DFT results

CrB-type YGe in Cmcm, -3.6% [100] uniaxial strain; HSE06 (remark: doubtful); strain-induced change in total energy: 11.55 meV per atom
Sc3CoAl3Ga2 in P-62m; LDA; density of electronic states g(E) within roughly 0.2 eV on either side of the Fermi level: 0.409 states/eV per atom
SrCo2Ge2 in I4/mmm; MACE-MPA-0 (machine-learned potential); lowest zone-centre optic mode frequency (negative when imaginary): 116.1 cm-1
CuPF₆ (copper(I) hexafluorophosphate) in Fm3̄m; HSE06+BSE; E_b^exc of the direct-exciton ground state: 2.192 eV
Al2 Se5 in C2/m, -2% [010] uniaxial strain; rVV10; V/N: 25 Å^3/atom
Ga1 Ni1 Ru1 Zn1 in F4̄3m; rVV10; V/N: 13 Å^3/atom
ordered Mg₀.₂₅Cd₀.₂₅Hg₀.₅Te in P3m1; PET-OMAD-S+D3(BJ) (machine-learned potential); formation energy from the elements: -0.3 eV atom⁻¹
Ag3 Ca1 Ga1 in I4mm, at the lattice parameters of SrAg₃Ga; PBEsol; ρλ along the c-axis: 18.38 10⁻¹⁶ Ω m²
Al4AsP3 in Amm2; r2SCAN; hole effective mass (harmonic mean over directions): 0.352 m0
Bi1 Cu1 S4 Zr1 in Imma; PBEsol; incompressibility: 77 GPa
B1 Pt1 Rh2 Sc1 in P4/mmm, at the lattice parameters of ScRh₂NiB; MS0; density of electronic states g(E) within roughly 0.2 eV on either side of the Fermi level: 0.076 states/eV per atom
ordered In₀.₈Al₀.₂P₀.₈Sb₀.₂ in Imm2; TPSSh; calculated E_g: 0.9 eV
As2 Co2 Zr1 in I4/mmm; MACE-MPA-0 (machine-learned potential); lowest zone-centre optic mode frequency (negative when imaginary): 79.78 cm-1
As1 Ga2 In1 P2 in I4̄m2; HSE06; calculated E_g: 1.6 eV
Ag4SnSb in C2/m; LDA (remark: doubtful: the cells may differ in a second way, such as a distortion that only some of them made, so their differences needn't come from the stated change); density of electronic states g(E) within roughly 0.2 eV on either side of the Fermi level: 0.253 states/eV per atom
Bi1 In3 O7 in Cmcm; BLYP; density of electronic states g(E) within roughly 0.4 eV on either side of the Fermi level: 0.209 states/eV per atom
Au1 Ba1 in P6₃/mmc; LDA; density of electronic states g(E) within roughly 0.4 eV on either side of the Fermi level: 0.768 states/eV per atom
Ag1 Ba1 Cu1 Sr1 in F4̄3m; r2SCAN; EPC constant λ: 0.499; electron mean free path at 300 K: 4.952 nm
RbCdPO4 in I-4; r2SCAN (remark: doubtful); hole effective mass (harmonic mean over directions): 5.674 m0
Al4 As4 Ga1 In1 P2 in Cm, +3% equibiaxial strain in (100), other strain components zero; HSE06; calculated minimum vertical band gap: 1.905 eV
TaNb3Mo3Al in R3; PET-OMAD-S (machine-learned potential) (remark: without LO-TO splitting); highest Γ-point phonon frequency: 306 cm-1
2H-silver aluminate; HSE06 (remark: doubtful: it includes the strain energy of another functional's geometry); ΔE (vs. R3̄m phase): 0.27 meV per atom
Cd2 Pb1 S2 Se1 in Cmc2₁; HSE06; calculated minimum vertical band gap: 2.820 eV
Au3 Ga1 La2 in Pmm2; PBEsol; θ_D from the mean sound velocity: 185.5 K